Calculated properties

## cubic SnPd<sub>6</sub>Sb (Fm-3m)
r2SCAN meta-GGA results
elastic shear modulus: 54 GPa
elastic modulus: 146 GPa

## tetragonal BeFe<sub>2</sub> (I4/mcm)
r2SCAN meta-GGA results
net spin moment: 1.64 Bohr magnetons per atom

## orthorhombic SnRbI<sub>3</sub> (Pnma)
HSE06 hybrid DFT results
theoretical minimum direct band gap: 1.36 eV
theoretical band gap with SOC: 1.08 eV

## MnVO3 (P-1), element: V
PBEsol+U+V (U and V by linear response) results
largest atomic magnetic moment from PBEsol+U+V: 4.12 Bohr magnetons

## Li6ZrWO8 (P2)
r2SCAN meta-GGA results
ρ<sub>calc</sub>: 4.87 g/cm3
energy relative to competing phases: 30 meV per atom
cohesive energy per atom: 5.44 eV per atom

## K2CuTaS4 (Fddd)
r2SCAN meta-GGA results
net spin moment: 0.00 Bohr magnetons per atom

## Ba5PdTl2 (Fmmm)
r2SCAN meta-GGA results
net spin moment: 0.11 Bohr magnetons per atom

## tetragonal Co<sub>2</sub>YH<sub>4</sub> (I4<sub>1</sub>/a)
r2SCAN meta-GGA results
ρ<sub>calc</sub>: 6.07 g/cm3
energy relative to competing phases: 222 meV per atom
cohesive energy per atom: 3.51 eV per atom
N(E<sub>F</sub>): 0.31 per eV per atom

## cubic TiMgF<sub>6</sub> (Fm-3m)
DFT (PBE) results
formation energy: -3.49 eV per atom

## monoclinic CrFe<sub>2</sub>F<sub>7</sub> (C2/m)
r2SCAN+U results
formation energy: -2.64 eV per atom

## HfSnO4 (I41/a)
HSE06+D3 results
net spin moment: 0.00 Bohr magnetons per atom

## KBaGdWO6 (F-43m)
r2SCAN+rVV10 results
largest site-resolved magnetic moment: 6.83 Bohr magnetons
magnetization: 0.56 T
E(lowest non-FM order) − E(FM): 0.0 meV per magnetic atom